1. atomic I adsorbed on α-cristobalite SiO2(101) with 4.9 single silanols per nm², coverage 0.61 per nm²: r2SCAN+rVV10 shortest O-H···I hydrogen bond length, from surface H to acceptor I 2.69 Å